BiSbTe₃ (P2₁/m), two-dimensional structure, 2 layers / PBE0@PBE / theoretical energy band gap 1.2 eV
ordered Cd₀.₆Hg₀.₂Mg₀.₁Zn₀.₁Se (P1) / r²SCAN / hole effective mass (harmonic mean over directions) 0.232 m₀ / mixing enthalpy with respect to Cm Cd₃HgZnSe₅ and Cm Cd₃HgMgSe₅ 0.017 meV/atom